DFT results

According to PBE, HfSi₄C₃Ge₂ [#156] (remark: doubtful: it includes the strain energy of another functional's geometry) has a formation energy from the elements of 0.01 eV per atom. According to PBE, wurtzite CdS [P63mc] has a formation energy from the elements of -0.64 eV per atom. When it is measured, the formation enthalpy is -154.56 kJ/mol (298 K). At the MACE-MPA-0 (machine-learned potential) level, Ag₃Cu₃Sn₂ [#25] shows a formation energy from the elements of 0.06 eV per atom. At the PBEsol level, Pb₂CGe [#156] shows a formation energy from the elements of 1.03 eV per atom. At the PW91 level, Ni₃Sn [#225] (remark: doubtful: it includes the strain energy of another functional's geometry) shows a formation energy from the elements of -0.07 eV per atom. When Ni3Sn (P63/mmc) is measured, the formation enthalpy is -97.3 kJ/mol (298 K). At the PBE+D4 level, ordered InTe₀.₂₅Se₀.₅S₀.₂₅ [#156] shows a formation energy from the elements of -0.46 eV per atom. According to PBE+D3+SOC, PbCd₄S₄Se [#119] (remark: doubtful: it includes the strain energy of another functional's geometry) has a formation energy from the elements of -0.60 eV per atom. At the LDA level, Cu₂PbPAs [#99] shows a formation energy from the elements of 0.17 eV per atom. According to r²SCAN, Mn₃SnC [#166] (remark: doubtful: it includes the strain energy of another functional's geometry) has a formation energy from the elements of -0.07 eV per atom. According to RPBE, BaMg₂P₂ [#164] has a formation energy from the elements of -0.92 eV per atom. At the rev-vdW-DF2 level, ZnSnO₂ [#99] shows a formation energy from the elements of -1.27 eV per atom. At the LDA level, TiNb2Si6 [C222] shows a formation energy from the elements of -0.67 eV per atom. According to r²SCAN, YMnGa [#129] (remark: doubtful: it includes the strain energy of another functional's geometry) has a formation energy from the elements of -0.42 eV per atom. According to PET-OMat-S (machine-learned potential), ordered NiGa₀.₄Al₀.₆ [#123] has a formation energy from the elements of -0.53 eV per atom. At the PBEsol level, ordered In₀.₃₇₅Al₀.₆₂₅As [#156] shows a formation energy from the elements of -0.32 eV per atom. According to PBEsol, TiCrN₂ [#25] has a formation energy from the elements of -1.26 eV per atom. At the SevenNet-0 (machine-learned potential) level, LuScO₃ [#156] shows a formation energy from the elements of -3.55 eV per atom. At the PBE level, SnGeO4 [Cmmm] shows a formation energy from the elements of -1.58 eV per atom. According to r2SCAN+rVV10, Cd₂SnSe₂Te [#44] (remark: doubtful: it includes the strain energy of another functional's geometry) has a formation energy from the elements of -0.49 eV per atom. According to LAK, Ta3Mo3N4 [P4mm] (remark: doubtful: it includes the strain energy of another functional's geometry) has a formation energy from the elements of -0.76 eV per atom. At the PBE level, Ba2Ag2CTe [P-6m2] (remark: doubtful: it includes the strain energy of another functional's geometry) shows a formation energy from the elements of 0.00 eV per atom. At the PBE level, ordered ZnSn₀.₅Si₀.₅O₃ [#146] shows a formation energy from the elements of -1.78 eV per atom. At the rev-vdW-DF2 level, Si₂CGe [#115] (remark: doubtful: it includes the strain energy of another functional's geometry) shows a formation energy from the elements of 0.31 eV per atom. At the PET-OMat-S (machine-learned potential) level, Sr₃NAs [#62] shows a formation energy from the elements of -0.92 eV per atom.